Calculated properties

LDA on r2SCAN+rVV10 geometries predicts that an O vacancy at the 180° domain wall on (100) in polar orthorhombic (Pca2₁) HfO₂ (with the tetragonal pattern kept and the polar layers in register, charge +1, defect at (0.25, 0.75, 0.25) of the non-polar parent's cell, 3-fold O site, one defect per 51 Å² of wall, wall moving with oxygen staying in its cation tetrahedron) (remark: not checked against measurements; the wall slides freely from some places; the fixed cell favours places midway through a step; depends on the cell's width; uncorrected for its images' field, which can attract the wall) has an energy barrier for the DW to step through the point defect, easy direction of motion of 0.057 eV, an Eb (wall step through the defect, harder direction) of 0.071 eV, an overall DW propagation barrier across the defect site (easier direction) of 0.543 eV and an Ea for domain-wall motion past the defect (overall, hard direction) of 0.546 eV.
HSE06 on r2SCAN+rVV10 geometries gives substitutional Si_Hf defect at the (010) 180° domain wall of Pca2_1 HfO₂ (with the tetragonal pattern reversed and the polar layers in register, which is locally Pbca, at -2% biaxial strain across the polar axis, charge 0, defect at (0, 0, 0) of the non-polar parent's cell, one defect per 52 Å² of wall, wall moving with oxygen crossing the cation plane) (remark: not checked against measurements; a lower path may be missing) an energy barrier for the DW to step through the point defect, easy direction of motion of 0.388 eV, an Eb (wall step through the defect, harder direction) of 0.791 eV, an overall DW propagation barrier across the defect site (easier direction) of 1.184 eV and an Ea for domain-wall motion past the defect (overall, hard direction) of 1.200 eV.